Hf3YN4 (C2/m) was studied in r2SCAN meta-GGA, where its calculated E_gap equals 0.00 eV.
BaGa2B2O7 (Cmcm) was studied in r2SCAN meta-GGA, where its calculated E_gap equals 4.87 eV.
Within r2SCAN+rVV10, Hf2Se (P4/nmm) is found to have a magnetization M of 0.00 μ_B/atom.
Within r2SCAN meta-GGA, WVCa2O6 (P21/c) is found to have a degree of elongation of the equilibrium particle shape of 1.02, a flatness of the Wulff polyhedron of 1.03, a percentage of total facet area from the dominant form in the equilibrium morphology of 21 %, an average surface energy γ_avg of the Wulff particle of 1.472 J m⁻², a formation energy at a particle size of 5 nm of -2.770 eV per atom and a Wulff crystal sphericity of 0.95.
InCdAgS3 (Cm) was studied in r2SCAN+rVV10, where its lowest energy change on exchanging the positions of two dissimilar atoms equals 0.18 eV.
Within r2SCAN meta-GGA, a neutral missing Al atom (VAl) in Al2GaTe3 (C2/m) is found to have a change in total supercell magnetisation on introducing a vacancy of 0.00 μ_B.
Within r2SCAN meta-GGA, ZnBeSi2P4 (I-4) is found to have a B0 of 97 GPa.
The (100) surface of half-Heusler CuMgSb (F-43m) was studied in r2SCAN meta-GGA, where its vacuum work function equals 4.00 eV.
GeV3O9 (P4/ncc) was studied in r2SCAN+U, where its G-modulus equals 27 GPa and its modulus of elasticity equals 56 GPa.
Within r2SCANh, LiCu11P4O16 (Cm) is found to have an enthalpy of formation of -1.42 eV per atom.
LaPd12 (I4/mmm) was studied in r2SCAN meta-GGA, where its enthalpy of formation equals -0.25 eV per atom.
CuAg18N6Se5O18 (P3) was studied in r2SCAN meta-GGA, where its B0 equals 64 GPa.